Calculated properties

r²SCAN with semicore states predicts that an In atom (bonded to 6 O at 2.09 to 2.32 Å) in non-crystalline In–Ga–Zn oxide with [In]:[Ga]:[Zn] = 2:1:1 (pristine structure from quench run 6) (remark: such values missed their lab check, which had only other elements; a learned potential made the glass) has a quadrupole coupling C_Q of ¹¹⁵In of 247 MHz.

transition-state theory on CCSD(T)//PBE0-D3(BJ) predicts that the gas-phase reaction Mo(EtCp)(CO)2(NO) + NH3 → Mo(NH2)(CO)2(NO) + EtCpH (remark: not checked against measurements; the saddle lies below the separated products; the barrier from the reactants' complex may be much higher) has a log10 of the rate per molecule in s⁻¹ under 100 Pa of the co-reactant (200 °C) of -17.3, a log10 of the rate per molecule in s⁻¹ under 100 Pa of the co-reactant (300 °C) of -13.9 and a log10 of the rate per molecule in s⁻¹ under 100 Pa of the co-reactant (400 °C) of -11.5.

LC-ωPBE-D3(BJ)/SMD//B3LYP-D4 predicts that H$_{2}$SO$_{4}$-assisted hydrolysis of the Si–O bond in the SiO$_{2}$ cluster model SiF$_{3}$-OSiH$_{3}$ in aqueous solution (associative mechanism, 3 additional explicit waters, preformed etchant complex at 1 mol/L) (remark: this method missed its lab check) has a Gibbs energy barrier at 25 °C (largest rise from the reactants or any minimum reached first) of 49.2 kJ/mol and a log10 of the Eyring rate per bond in s⁻¹ (25 °C, 1 mol/L of preassociated etchant) of 4.2.

transition-state theory on optB88-vdW//r²SCAN+rVV10 gives the reaction [C5H14NSi]* + Hf(NMe2)4 → NMe2* + [C5H14NSi]Hf(NMe2)3* (Hf(NMe2)4 = tetrakis(dimethylamido)hafnium) at a full inhibitor layer of (dimethylamino)trimethylsilane (bound by SiMe3(NMe2) → SiC5H14N* + ½ H2; 1.8 per nm²) on bare Pt(111) surface (cell footprint 1.67 nm², gas pressure set to 10 Pa) (remark: not checked against measurements; the product can fall back, so it assumes a further step that takes 1 s; with estimated vibrations) a log10 of the net rate per site in s⁻¹, ignoring competing reactions (150 °C) of -20.2, a log10 of the net rate per site in s⁻¹, ignoring competing reactions (250 °C) of -19.8 and a log10 of the net rate per site in s⁻¹, ignoring competing reactions (350 °C) of -19.6.

DFT (r2SCAN) gives an As vacancy (VAs) in aluminum arsenide (AlAs) (lowest-energy configuration for each charge state) (remark: not checked against measurements) a transition level above valence band (+1/-1) of 1.11 eV, a pressure coefficient of the transition level's height above the valence band (+1/-1) of -41 meV/GPa and a pressure coefficient of the transition level's depth below the conduction band (+1/-1) of 21 meV/GPa.

RPBE gives diffusion of N-site S via N vacancies in titanium nitride (TiN) (path: the lowest for long-range travel) (remark: a rival form or path lies close; not checked against measurements) a migration volume (positive if pressure raises the barrier) of 3.4 Å³, a slope of the migration barrier with tensile biaxial strain in the (001) plane (minimum over orientations) of -313 meV/%, a slope of the migration barrier with tensile biaxial strain in the (001) plane (maximum over orientations) of 27 meV/%, a slope of the migration barrier with tensile strain under uniaxial stress along [100] (minimum over orientations) of -128 meV/% and a slope of the migration barrier with tensile strain under uniaxial stress along [100] (maximum over orientations) of 150 meV/%.

ωB97M-V//ωB97X-D3(BJ) predicts that the gas-phase dissociative electron attachment e⁻ + Zr(OiPr) → Zr + OiPr⁻ (remark: not checked against measurements; an atom's spin-orbit lowering may be too small) has a thermochemical threshold energy at 0 K of 3.11 eV.

DFT (PBEsol) predicts that a superlattice of alternating (111) layers of perovskite SrTiO$_{3}$ and CaTiO$_{3}$ (3 and 1 cation planes in turn, stress-free, space group R3, pseudocubic axes a ≤ b ≤ c, single domain at 0 K and fixed strain) (remark: the same calculation in r2SCAN+rVV10 missed its lab check; functionals disagree over twofold along one direction; functionals disagree on how polar it is; the cell is polar, so this may be a frozen ferroelectric's response; omits the quantum motion that keeps real SrTiO3 non-polar) has a lowest principal static permittivity of 84.6, a middle principal static permittivity of 131 and a highest principal static permittivity of 134.

B2GP-PLYP-D3(BJ)//ωB97X-D3(BJ) gives gaseous VH4 (name: vanadium tetrahydride) (remark: not checked against measurements) a vertical ionization energy of 9.20 eV, a vertical electron affinity of 2.13 eV and an adiabatic electron affinity of 2.43 eV.

hybrid DFT (HSE06) gives a F–vacancy defect pair (FO–VO) in α-quartz silica (lowest-energy configuration for each charge state) (remark: not checked against measurements) a lowest principal value of the elastic dipole (positive if it expands the crystal) (charge +1, Fermi level at the valence band top) of -10.5 eV, a middle principal value of the elastic dipole (positive if it expands the crystal) (charge +1, Fermi level at the valence band top) of -0.9 eV and a highest principal value of the elastic dipole (positive if it expands the crystal) (charge +1, Fermi level at the valence band top) of 1.6 eV.

PBEsol on rescaled r²SCAN geometries gives the H-O pair (interstitial H and O off-centre on a vacant Ir site) in iridium (Ir) [No. 225] (supercell of 108 sites, d(H–O) = 2.13 Å, no host neighbors in common, CN(H–Ir) = 2, CN(O–Ir) = 3) (remark: not checked against measurements; may include binding to the vacancy beside O) a binding energy (positive if they attract) of 0.746 eV.

HSE06 on r²SCAN geometries predicts that an O atom (bonded to 2 Ga and 1 Zn; to 2 Ga and 2 Zn without the defect; 2.70 Å from the defect) at an O vacancy holding two H (charge 0; as two H on metals; the missing O was bonded to 2 Ga and 1 Zn; nearest metals Ga at 1.7 Å, Ga at 1.9 Å, Zn at 3.4 Å, In at 3.9 Å and Ga at 4.1 Å) in underdense amorphous InGaZnO$_{4}$ of density 5.24 g/cm³ (remark: such values missed their lab check; a learned potential made the glass) has a quadrupole coupling C_Q of ¹⁷O of -4.69 MHz.

HSE06 on r²SCAN geometries gives a Ga atom (neighbours O at 1.87, 1.89, 1.91, 1.95 and 1.96 Å; nearest metal Ga at 2.89 Å; 2.53 Å from the defect) at interstitial H (charge 0; as unbonded H; nearest metals Ga at 2.4 Å, Ga at 2.4 Å, Ga at 2.5 Å, Ga at 2.7 Å and Ga at 3.0 Å) in Ga$_{2}$O$_{3}$ with an amorphous structure (remark: a learned potential made the glass; this method's Ga and In couplings were 30 to 70% too small in two measured radicals; the isotropic part lacks core polarization; this form is never the stable one in HSE06) an isotropic ⁶⁹Ga hyperfine coupling of -33.9 MHz, a principal ⁶⁹Ga hyperfine value (smallest in size) of -33.1 MHz, a principal ⁶⁹Ga hyperfine value (middle in size) of -33.9 MHz and a principal ⁶⁹Ga hyperfine value (largest in size) of -34.8 MHz.

PBE0-D3(BJ) gives the gas-phase reaction P(iPr)Cl2 → PCl2 + iPr a bond dissociation enthalpy at 298 K of 263.8 kJ/mol and a reaction entropy at 298 K and 1 bar of 193 J/(mol K).

RPBE gives Cr on Ru's site in Ru [P63/mmc] (remark: it's magnetic in only some functionals) a local magnetic moment of the Cr defect atom along the cell's of 0.00 μB.

RPBE//r²SCAN+rVV10 gives the etch step *AuBr + *Br → AuBr2(g) (the Au is an adatom, and takes Br from the terrace) on Au(111) with its terrace covered by 0.9 Br per nm² (surface unit cell of 1.16 nm²) (remark: not checked against measurements; a higher saddle may lie on the way; the open-shell product is less sure) an overall barrier (largest rise from any state to a later one, desorption included) of 1.22 eV.